First-principles data

DFT-r2SCAN predicts that the (102) surface of V20Si4C7As (Cmm2) has a surface energy of 2.61 J/m².

DFT-HSE06 predicts that HgSnS3 (P21/m) has a theoretical band gap of 1.21 eV.